Computed values

| Compound | Symmetry | Case | Theory | Remark | Result |
|---|---|---|---|---|---|
| RhCo | C2/m | (001) surface, 4.3 Å film | PBEsol | - | electron work function 4.9 eV |
| Co-Ag-Cu compound Co<sub>2</sub>AgCu<sub>2</sub> | R3m, no. 160 | Al at the Cu position (next to 6 Co and 6 Cu), 1 in 14 | BEEF-vdW | doubtful | total magnetic moment per cell 21.84 μ_B |
| tantalum niobium vanadium carbide (Ta<sub>3</sub>NbV<sub>2</sub>C<sub>6</sub>) | P4mm, no. 99 | - | r2SCAN+SOC | - | electronic DOS in a window of about ±0.4 eV centered on the Fermi energy 0.438 states/eV per atom |
| Ba-Sr-Pd compound Ba<sub>2</sub>Sr<sub>3</sub>Pd | Immm, no. 71 | (100) slab, 6.6 Å film | r2SCAN+SOC | - | calculated E<sub>gap</sub> 0.0 eV |
| NpS | Fm-3m | neutral S interstitial, 32-atom cell, S-rich | r²SCAN | - | formation energy -3.0 eV |
| titanium nickel arsenide (Ti<sub>2</sub>NiAs) | P2<sub>1</sub>/m, no. 11 | (010) slab, 3.6 Å film | HSE06 | - | calculated E<sub>gap</sub> 0.0 eV |
| rock-salt GaN | Fm-3m | Zr substituting for Ga, 1 in 27 | r²SCAN | - | unit-cell edge length a 4.249 Å; avg. dopant–NN distance (6 neighbors) 2.182 Å; change in average atomic volume 2.298 % |
| barium strontium scandium oxide (BaSr<sub>2</sub>Sc<sub>2</sub>O<sub>6</sub>) | I4/mmm, no. 139 | neutral Sc antisite on the Sr site, 33-atom cell | r²SCAN | - | greatest distance moved by any host atom 0.819 Å |
| TaSn<sub>3</sub>S<sub>4</sub>Se<sub>4</sub> | P2/m, no. 10 | - | LDA | - | electronic DOS in a window of about ±0.4 eV centered on the Fermi energy 0.184 states/eV per atom |
| CaB<sub>2</sub>S<sub>4</sub> | Cc, no. 9 | neutral B-site vacancy (3-fold site), 42-atom cell | DSH | - | calculated E<sub>LUMO</sub> − E<sub>HOMO</sub> 2.067 eV; total magnetic moment per cell 1 μ_B |
| Mg-Zn-In compound Mg<sub>3</sub>ZnIn | C2/m, no. 12 | (100) slab, 10.0 Å film | HSE06 | - | calculated E<sub>gap</sub> 0.0 eV |
| manganese aluminum silicide (Mn<sub>2</sub>AlSi) | I4/mmm, no. 139 | (100) slab, 7.5 Å film | HSE06 | - | calculated E<sub>gap</sub> 0.0 eV |
| magnesium yttrium scandium carbide (MgY<sub>2</sub>ScC) | P4/mmm, no. 123 | neutral Mg-site vacancy, 40-atom cell, from the pure elements | r²SCAN | - | formation energy 1.5 eV |
| Nb-W-Mo compound NbW<sub>2</sub>Mo | F-43m, no. 216 | (110) slab, 9.0 Å film | HSE06 | - | electron work function 4.7 eV |
| Ti-Co-Cu compound Ti<sub>4</sub>CoCu<sub>3</sub> | P4mm, no. 99 | Mo at the Ti position (site 1 of 3), 1 in 16 | r²SCAN | - | electronic DOS in a window of about ±0.4 eV centered on the Fermi energy 0.762 states/eV per atom |
| Ba-Mg compound BaMg | P4/mmm, no. 123 | (110) slab, 12.2 Å film | HSE12s | - | calculated E<sub>gap</sub> 0.0 eV |